Q: What does r2SCAN give for an O atom (bonded to 1 In and 2 Zn at 1.90 to 2.05 Å) in low-density a-InGaZnO<sub>4</sub> (ρ = 5.24 g/cm³) (pristine structure from quench run 7) (remark: such values missed their lab check; a learned potential made the glass)?
A: The nuclear quadrupole coupling constant C_Q of ¹⁷O is 5.36 MHz and the asymmetry parameter η of the electric field gradient tensor is 0.54.

Task: estimate the transition-state theory on ωB97M-V//r²SCAN+rVV10 result for the reaction [C2H3O2]* + Ru(EtCp)2 → EtCp* + [C2H3O2]Ru(EtCp) (Ru(EtCp)2 = bis(ethylcyclopentadienyl)ruthenium) at a full inhibitor layer of acetic acid (bound by AcOH + OH* → C2H3O2* + H2O; 0.7 per nm²) on methylated amorphous SiO<sub>2</sub> as a model for SiOCH, with 2.8 Si–CH<sub>3</sub> nm⁻² and 1.4 OH nm⁻² (1.45 nm² supercell, gas pressure 10 Pa) (remark: not checked against measurements; a higher saddle may lie on the way; from a constrained structure, not a true saddle; one patch of a glass that a learned potential made; the slab may have a lower form; with estimated vibrations).
Answer: log10 of the net turnover frequency in s⁻¹ at 150 °C, neglecting competing reactions -31.5, log10 of the net turnover frequency in s⁻¹ at 250 °C, neglecting competing reactions -25.7 and log10 of the net turnover frequency in s⁻¹ at 350 °C, neglecting competing reactions -21.7